Mn6Ir2N (I4/mmm) by r²SCAN → enthalpy of formation -0.39 eV atom⁻¹